{"compound": "CoF2 adsorbed on Si-terminated CoSi2(111)", "method": "rev-vdW-DF2", "remark": "some starts fell apart, so it may be short-lived", "shortest bond from adsorbate Co to surface Si [Å]": 2.30, "shortest bond from adsorbate Co to surface Co [Å]": 2.39, "shortest bond from adsorbate F to surface Si [Å]": 1.73, "Co-F bond length within the adsorbate [Å]": 2.11}